Calculated properties

P vacancy near the HfO$_{2}$/In-terminated InP(001) interface, 2.0 Å into the InP from interface 2, the lower cation-terminated (001) face of InP against HfO2, at a site bonded to 4 In; HISS (remark: one site in one model; a metastable level in HSE06; the same calculation in HSE06 missed its lab check); energy of the +3/+2 transition level relative to the valence-band edge of InP 0.85 eV; energy of the +2/+1 transition level relative to the valence-band edge of InP 0.50 eV
near-interfacial O vacancy in the Al$_{2}$O$_{3}$/InP(001) heterostructure (In-terminated substrate), 0.1 Å into the amorphous Al2O3 from interface 1, the upper cation-terminated (001) face of InP against Al2O3, at a site bonded to 1 Al + 2 In; HISS (remark: one site in one model; a metastable level in HSE06; includes a wider rearrangement of the stack; not converged with the cell's size; the same calculation in HSE06 missed its lab check); energy of the +1/0 transition level relative to the valence-band edge of InP 0.39 eV
In-vacancy defect near the interface of pseudomorphically strained In$_{0.5}$Ga$_{0.5}$As on InP(001), 8.1 Å deep in In$_{0.5}$Ga$_{0.5}$As, measured from interface 1, 4-fold coordinated by As; HSE06 hybrid DFT (remark: one site in one model; one charge is only metastable; the defect moves or rebonds away from this site; not converged with the cell's size; this method missed its lab check); energy of the +1/0 transition level relative to the valence-band edge of InP 1.25 eV; E$_{CBM}$(InP) − ε(+1/0) 0.07 eV